bare tungsten(110), MoCl5 adsorbed on a full inhibitor layer of (3-aminopropyl)triethoxysilane (bound by APTES → SiC7H18NO2* + C2H5O*; 1.3 per nm²), slab cell with a surface area of 1.48 nm²; transition-state theory on optB88-vdW//r2SCAN+rVV10 (remark: not checked against measurements; the adsorbed precursor is ionized, so this holds only at about one per cell; the reference layer relaxed to a lower form; with estimated vibrations); Arrhenius desorption activation energy of the intact molecule at 400 °C: 2.36 eV; log10 of the molecular desorption rate constant in s⁻¹ at 250 °C: -5.9; log10 of the molecular desorption rate constant in s⁻¹ at 400 °C: -0.8; log10 of the molecular desorption rate constant in s⁻¹ at 550 °C: 2.4
amorphous HfO2 surface with an OH density of 6.7 nm⁻², trimethylgallium adsorbed on a full inhibitor layer of aniline (bound by aniline + OH* → C6H6N* + H2O; 4.2 per nm²), slab cell with a surface area of 1.19 nm²; transition-state theory on ωB97M-V//r2SCAN+rVV10 (remark: not checked against measurements; one patch of a glass that a learned potential made; with estimated vibrations); Arrhenius desorption activation energy of the intact molecule at 250 °C: 0.52 eV; log10 of the molecular desorption rate constant in s⁻¹ at 150 °C: 9.9; log10 of the molecular desorption rate constant in s⁻¹ at 250 °C: 11.1; log10 of the molecular desorption rate constant in s⁻¹ at 350 °C: 11.9
OCH3-terminated α-cristobalite SiO2(101) (4.9 OCH3/nm²), MoCl5 adsorbed, slab cell with a surface area of 1.63 nm²; transition-state theory on HSE06-D3(BJ)//r2SCAN+rVV10 (remark: not checked against measurements); Arrhenius desorption activation energy of the intact molecule at 250 °C: 0.71 eV; log10 of the molecular desorption rate constant in s⁻¹ at 150 °C: 9.2; log10 of the molecular desorption rate constant in s⁻¹ at 250 °C: 10.8; log10 of the molecular desorption rate constant in s⁻¹ at 350 °C: 11.9; log10 of the molecular desorption rate constant in s⁻¹ at 450 °C: 12.7
clean (100)-oriented TiN surface, (1,3-cyclohexadiene)(p-cymene)ruthenium adsorbed on a full inhibitor layer of bis(dimethylamino)dimethylsilane (bound by SiMe2(NMe2)2 → SiC4H12N* + C2H6N*; 1.1 per nm²), less one molecule per cell,, slab cell with a surface area of 1.78 nm²; transition-state theory on r2SCAN+rVV10 (remark: not checked against measurements; with estimated vibrations); Arrhenius desorption activation energy of the intact molecule at 250 °C: 1.25 eV; log10 of the prefactor of molecular desorption in s⁻¹ at 250 °C: 18.9; log10 of the molecular desorption rate constant in s⁻¹ at 150 °C: 4.0; log10 of the molecular desorption rate constant in s⁻¹ at 250 °C: 6.9; log10 of the molecular desorption rate constant in s⁻¹ at 350 °C: 8.8